Simulation summary

Task: estimate the r2SCAN+rVV10 result for Ba2Zn3F10 (barium zinc fluoride) [C2/m, #12].
Answer: bulk modulus B0 81 GPa

Q: What does r2SCAN meta-GGA give for Ta5W4 [I4/mmm]?
A: The bulk modulus B0 is 245 GPa.

Task: estimate the r2SCAN meta-GGA result for Li5Au6Ge (lithium gold germanide) [Immm, #71].
Answer: bulk modulus B0 74 GPa

Q: What does DFT (PBEsol) give for MgZr8 intermetallic [I4/mmm, #139]?
A: The bulk modulus B0 is 87 GPa.